DFT results

Calculations on one Ar atom in amorphous SiC:H dielectric whose H atomic fraction is 42% (represented by Si40C44H60) (deepest energy well in a single cell, centered 2.46 Å from the closest atom of the undisturbed matrix, with a closest contact of 2.56 Å between Ar and H) with r2SCAN+rVV10 (remark: not checked against measurements; the glass is a bond-switching model) yield a solution energy (relative to the free gas, negative if bound) of -0.13 eV and a zero-point correction to the dissolution energy of 0.01 eV. With PBEsol on r2SCAN geometries, we obtain for an extra Ru atom in phosphosilicate glass with one P to eight Si (charge 0, mean over cells' lowest sites) (remark: not checked against measurements; the glass is a bond-switching model) an E_sol (ref. bulk Ru) of 4.88 eV and a solution energy relative to an isolated Ru atom of -2.88 eV. With RPBE on rescaled r2SCAN geometries, we obtain for argon in an interstitial position (Ar_i) in Mo (Im-3m) (lowest-energy site, Ar coordinated by 4 Mo, relative to Ar gas) (remark: not checked against measurements) a dissolution energy neglecting zero-point vibrations of 12.87 eV and an impurity solution energy after r2SCAN zero-point correction of 12.94 eV. Calculations on O at a vacancy trap on the Co sublattice of AlCo (Pm-3m) (1 Co and 4 Al around the O atom, energy to form the vacancy counted, O2 gas as the O source, removed Co placed in a pure Co reservoir) with r2SCAN+rVV10 on rescaled r2SCAN geometries (remark: not checked against measurements; run without spin, though r2SCAN would give the crystal moments) yield a dissolution energy neglecting zero-point vibrations of -1.05 eV and an impurity solution energy after r2SCAN zero-point correction of -1.02 eV. With r2SCAN on r2SCAN+rVV10 geometries, we obtain for one Ar atom in BPSG dielectric containing three boron and two phosphorus atoms per 14 silicon atoms (represented by Si28B6P4O75) (deepest energy well in a single cell, centered 2.93 Å from the closest atom of the undisturbed matrix, with a closest contact of 3.09 Å between Ar and O) (remark: not checked against measurements; the glass is a bond-switching model) a solution energy (relative to the free gas, negative if bound) of 0.03 eV. Calculations on an extra Zn atom in amorphous SiO2 of low density (charge 0, mean over cells' lowest sites) with PBEsol on r2SCAN geometries (remark: not checked against measurements; the glass is a bond-switching model) yield an E_sol (ref. bulk Zn) of 1.51 eV and a solution energy relative to an isolated Zn atom of -0.07 eV. With PBEsol on r2SCAN geometries, we obtain for silicon substituting for niobium (Si_Nb) in NNb (P-6m2) (remark: not checked against measurements) a dissolution energy of Si with elemental bulk Si and Nb as reference states of 3.87 eV. Calculations on an K atom inserted into amorphous La2O3 (q = +1 e, Fermi level in mid-gap, arithmetic mean over the global-minimum sites of the cells) with PBEsol on r2SCAN geometries (remark: not checked against measurements; a learned potential made the glass; the glass settled further in some cells) yield an E_sol (ref. bulk K) of -1.20 eV and a solution energy relative to an isolated K atom of -2.13 eV. With optB86b-vdW on r2SCAN geometries, we obtain for tungsten in an interstitial position (W_i) in NTi2 (P42/mnm) (remark: not checked against measurements; it pushes an atom of Ti off its site) a dissolution energy of W, referenced to bulk W of 5.91 eV. With DFT (r2SCAN), we obtain for argon in an interstitial position (Ar_i) in AlRu (Pm-3m) (most favorable site, Ar coordination: 4 Al + 4 Ru, reference state: Ar(g)) (remark: not checked against measurements; the small cell strains the interstitial, raising its energy) a dissolution energy neglecting zero-point vibrations of 11.63 eV and a solution energy E_sol including zero-point energy of 11.69 eV. With RPBE on r2SCAN geometries, we obtain for Ru on B's site in ZrB2 (P6/mmm) (rich limits set by the pure elements or spontaneous vacancies, ignoring other compounds) (remark: not checked against measurements; may not be converged with the cell's size) a Ru impurity formation energy in the Zr-rich limit, referenced to bulk Ru of 4.07 eV and a Ru impurity formation energy in the B-rich limit, referenced to bulk Ru of 5.56 eV. Calculations on Ar trapped at a vacancy of Ni in NiAl (Pm-3m) (Ar next to 8 Al and 6 Ni, including the vacancy's formation, Ar taken from Ar gas, removed Ni referred to the pure element) with r2SCAN+rVV10 on rescaled r2SCAN geometries (remark: not checked against measurements) yield a dissolution energy neglecting zero-point vibrations of 8.43 eV and an impurity solution energy after r2SCAN zero-point correction of 8.46 eV. With r2SCAN+rVV10, we obtain for one N2 molecule in phosphosilicate glass with one P to eight Si (modelled as Si32P4O74) (at one cell's lowest site, centred 2.73 Å from the nearest atom of the undisturbed glass, closest contact N to O 2.74 Å) (remark: not checked against measurements; the glass is a bond-switching model) a solution energy (relative to the free gas, negative if bound) of -0.21 eV and a zero-point correction to the dissolution energy of 0.04 eV. Calculations on B at a vacancy trap on the N sublattice of NTa (P-6m2) (B coordinated by 6 Ta, vacancy formation energy included, referenced to α-rhombohedral B and elemental N) with PBEsol on rescaled r2SCAN geometries (remark: not checked against measurements) yield a dissolution energy neglecting zero-point vibrations of 3.06 eV. With r2SCAN on r2SCAN+rVV10 geometries, we obtain for one CO2 molecule in hydrogenated amorphous silicon carbonitride (a-SiCN:H, 21 at.% H, Si46N32C26H28 cell) (deepest energy well in a single cell, centered 2.38 Å from the closest atom of the undisturbed matrix, with a closest contact of 2.24 Å between O and H) (remark: not checked against measurements; the glass is a bond-switching model; for the intact gas, which may also react with the glass) a solution energy (relative to the free gas, negative if bound) of -0.09 eV. Calculations on interstitial In in a-SiOₓ with stoichiometry parameter x = 1.5 (charge state q = 0, lowest-energy site per supercell, averaged over supercells) with HSE06 on r2SCAN geometries (remark: not checked against measurements; the glass is a bond-switching model) yield a solution energy relative to an isolated In atom of -0.43 eV. Calculations on one CH4 molecule in densified amorphous SiO2 (at one cell's lowest site, centred 2.68 Å from the nearest atom of the undisturbed glass, closest contact H to O 2.35 Å) with r2SCAN+rVV10 (remark: not checked against measurements; the glass is a bond-switching model) yield a solution energy (relative to the free gas, negative if bound) of 0.03 eV and a zero-point correction to the dissolution energy of 0.11 eV. With PBE0-D3(BJ) on r2SCAN+rVV10 geometries, we obtain for one H2 molecule in a-Si4O5N2 (deepest energy well in a single cell, centered 2.89 Å from the closest atom of the undisturbed matrix, with a closest contact of 2.73 Å between H and O) (remark: not checked against measurements; a learned potential made the glass) a solution energy (relative to the free gas, negative if bound) of -0.17 eV. With RPBE on r2SCAN geometries, we obtain for W on Zr's site in ZrN (Fm-3m) (remark: not checked against measurements) a dissolution energy of W with elemental bulk W and Zr as reference states of 3.77 eV. With DFT (r2SCAN), we obtain for an Be atom inserted into amorphous Al2O3 (q = +2 e, Fermi level in mid-gap, arithmetic mean over the global-minimum sites of the cells) (remark: not checked against measurements; a learned potential made the glass; the glass settled further in some cells) an E_sol (ref. bulk Be) of -1.94 eV and a solution energy relative to an isolated Be atom of -5.73 eV. With DD-PBE0 on r2SCAN geometries, we obtain for an extra Ga atom in hydrogenated amorphous silicon nitride (SiN:H) with 20% H (charge +2, Fermi level at mid-gap, mean over cells' lowest sites) (remark: not checked against measurements; the glass is a bond-switching model; charge or spin leaves the guest in some cells; the guest binds to a flaw of the glass in some cells) a solution energy relative to an isolated Ga atom of 0.28 eV. Calculations on an extra In atom in hydrogenated amorphous silicon carbonitride (SiCN:H) with 39% H (charge +1, Fermi level at mid-gap, mean over cells' lowest sites) with PBEsol on r2SCAN geometries (remark: not checked against measurements; the glass is a bond-switching model; the glass settled further in some cells) yield an E_sol (ref. bulk In) of 1.39 eV and a solution energy relative to an isolated In atom of -1.33 eV. With r2SCAN+rVV10 on rescaled r2SCAN geometries, we obtain for B at a vacancy trap site in Ti (P63/mmc) (relative to the vacancy-free host, B adjacent to 12 Ti, B2H6 as B source and H2 as by-product) (remark: not checked against measurements) a dissolution energy neglecting zero-point vibrations of 0.86 eV and an impurity solution energy after r2SCAN zero-point correction of 0.45 eV. Calculations on boron in an interstitial position (B_i) in SiTi (Pnma) (lowest-energy site, B coordinated by 2 Si and 4 Ti, B from B2H6 with H2 as by-product) with DFT (r2SCAN) (remark: not checked against measurements) yield a dissolution energy neglecting zero-point vibrations of 1.54 eV and a solution energy E_sol including zero-point energy of 1.22 eV.